Simulation summary

Formula, Space group, Functional, Lattice constant a [Å], Lattice constant b [Å], Lattice constant c [Å], Density [g/cm³], Mean distance to the nearest neighbour [Å], Shortest distance between two atoms [Å]
Sr2AgZn, Amm2, r2SCAN meta-GGA, 4.580, 4.618, 11.97, 4.571, 3.035, 2.717